Calculated properties

Calculations on NiIr2Zn3 (Cmmm) with r2SCAN meta-GGA yield an elastic tensor component C11 of 349 GPa, an elastic tensor component C12 of 101 GPa, an elastic tensor component C13 of 186 GPa, an elastic tensor component C22 of 338 GPa, an elastic tensor component C23 of 170 GPa and an elastic tensor component C33 of 266 GPa. Calculations on SrPd2P (Pnma) with r2SCAN meta-GGA yield a mean interband ε″ (800–2500 nm) of 17. With r2SCAN meta-GGA, we obtain for MgPd2Au (Fm-3m) a reflectance at 450 nm of 54 %, a reflectance at 550 nm of 56 %, a reflectance at 633 nm of 62 % and a reflectance at 650 nm of 64 %. With r2SCAN+U, we obtain for Cu3Mn2F12·12H2O (P-1) a distance to the convex hull of 0.0 meV/atom and a mass density of 2.74 g/cc. With r2SCAN meta-GGA, we obtain for Bi2MgSnO6 (R3) an average electron effective mass of 0.76 m_0. Calculations on ScTiCoIr (F-43m) with r2SCAN + SOC yield a spin-only saturation magnetization μ₀M_s of 0.19 T. Calculations on La2Pd4GaAl3 (P-4m2) with r2SCAN meta-GGA yield a mass density of 7.20 g/cc. With r2SCAN shifted to the HSE06 gap + SOC, we obtain for PbInGaF6 (P312) an energy at which direct absorption first reaches 1 per micrometre of 4.10 eV, a computed absorption onset energy minus bandgap of 0.19 eV, an energy at which direct absorption first reaches 10 per micrometre of 4.13 eV, a direct-transition absorption coefficient α(589 nm) of 0.00 per μm and a maximum theoretical PV efficiency for a 0.5-micrometer-thick absorber (direct absorption only) of 0.0 %. Calculations on Rb3BiNp2O9 (P-3m1) with r2SCAN meta-GGA yield a closest Np–O contact distance of 2.02 Å, a closest Bi–O contact distance of 2.34 Å and a closest Rb–O contact distance of 3.04 Å. With r2SCAN meta-GGA, we obtain for Ni2ZnB (C2/m) an enthalpy of formation of -0.28 eV/atom. Calculations on Ba2SrCu2HgO6 (P4/mmm) with r2SCAN meta-GGA yield a hole effective mass in the ab plane of 0.32 m_0. Calculations on Na4Ga3Ge3O12I (P-43n) with r2SCAN meta-GGA yield an electric field gradient Vzz at O of 10.4 ×10²¹ V/m², a η of the EFG at O of 0.48, an absolute value of eQV_zz/h at the oxygen nucleus of 6.43 MHz, a highest-frequency O NQR line of 1.85 MHz and an electric field gradient Vzz at I of 0.00 ×10²¹ V/m². Calculations on Cu2AuSi (Pmmm) with r2SCAN meta-GGA yield an electric field gradient Vzz at Cu of -2.79 ×10²¹ V/m², a η of the EFG at Cu of 0.12, an absolute value of eQV_zz/h at the copper nucleus of 14.8 MHz, a highest-frequency Cu NQR line of 7.44 MHz, an electric field gradient Vzz at Si of 1.88 ×10²¹ V/m² and a η of the EFG at Si of 0.67. Calculations on MgHfO3 (magnesium hafnate) (R-3) with r2SCAN meta-GGA yield a mean atomic volume of 11.5 Å³/atom. With r2SCAN meta-GGA, we obtain for PbTa3(PO4)6 (R3) an electric field gradient Vzz at Pb of 1.39 ×10²¹ V/m² and a η of the EFG at Pb of 0.00. With r2SCAN meta-GGA, we obtain for SrPtZn (P4/nmm) a plasma frequency of 3.38 eV, a square root of the mean-square Fermi velocity of 6.70 ×10⁵ m/s, a resistivity–mean free path product (ρλ) of 30.4 ×10⁻¹⁶ Ω m², a smallest intraband plasma frequency of 1.92 eV, an ωp,max of 3.91 eV and a figure of merit ρλ along the optimal transport axis of 23.6 ×10⁻¹⁶ Ω m².